crystal & space group & case & method & remark & result \\
\hline
tetragonal KLiTe & P4/nmm & - & r2SCAN+rVV10 & - & shear modulus μ 13 GPa; Young's modulus E 33 GPa \\
cubic LiAg$_2$Al & Fm$\bar{3}$m & - & r2SCAN+rVV10 & - & shear modulus μ 39 GPa; Young's modulus E 101 GPa \\
orthorhombic NaBa$_2$O & Cmme & (001) slab & DFT-r2SCAN & on (001), next to Ba and Na & E$_{ads}$(dissociated NH$_3$, adjacent fragments, r2SCAN) -1.22 eV \\
rhombohedral Te$_4$O$_9$ & R$\bar{3}$ & - & DFT-HSE06 & - & computed energy band gap 3.61 eV \\
hexagonal Mg$_2$Ti$_3$O$_8$ & P6$_3$mc & interstitial magnesium (Mg$_{\mathrm{i}}$) & r2SCAN, against HSE06's band edges & - & deepest defect level measured from the nearest band edge 0.61 eV \\
tetragonal Sc$_2$MoO$_6$ & P4$_2$/mnm & - & r2SCAN+rVV10 & - & theoretical density 4.49 g/cm^3; formation energy ΔE$_{cp}$ relative to the most competing phases 22 meV atom⁻¹; E$_{coh}$ per atom 6.60 eV/atom \\
tetragonal Ti$_3$NbIr$_2$ & P4/mmm & - & DFT-r2SCAN & - & average surface energy γ$_{avg}$ of the Wulff particle 2.15 J m⁻²; flatness of the Wulff construction 1; crystal elongation from the Wulff construction 1.09; Wadell sphericity of the Wulff polyhedron 0.95; energy of formation for a particle 5 nanometres in size -0.397 eV/atom \\
CuAg2PTe4 & No. 82 & Ga interstitial defect & the study of a defect (r2SCAN+rVV10, against HSE06's band edges) & - & E$_{form}$ (mid-gap Fermi level, growth conditions favoring the defect) 1.92 eV; interstitial formation energy at mid-gap (elemental reference) 0.76 eV \\
zinc-blende Ge$_{0.5}$Si$_{0.5}$ & - & selenium dopant on a germanium site (SeGe) & the study of a defect in HSE06 (with r2SCAN's lattice and size correction) & - & donor level below the CBM (HSE06) 0.22 eV; deepest defect transition level measured from the nearer of the VBM and CBM (HSE06) 0.46 eV \\
orthorhombic HfMoN$_2$ & Pnma & - & r2SCAN, with faces that a learned potential relaxed and DFT didn't & - & formation energy of a 5 nm nanoparticle from MLIP-relaxed slabs (no DFT relaxation) -1.042 eV/atom \\
monoclinic Nb$_{18}$Ga$_{11}$Sb & C2 & - & DFT-r2SCAN & - & shear modulus μ 101 GPa; Young's modulus E 255 GPa \\
triclinic ZnSc$_{11}$W$_{12}$O$_{48}$ & P1 & - & r2SCAN+U & - & V/N 11.7 A^3/atom \\